First-principles data

Compound; Symmetry; Method; Result
Al₂AsBi; I4̄2d; LDA; ΔE_f -0.2 eV atom⁻¹
lithium scandium manganese sulfide Li₂ScMnS₄; P2/m; vdW-DF-cx; "near-Fermi-level density of states (DOS, window half-width ≈ 0.4 eV) 0.231 states/eV per atom; spin polarization P close to the Fermi level 85.12 %; maximum site-projected spin moment 3.675 Bohr magnetons"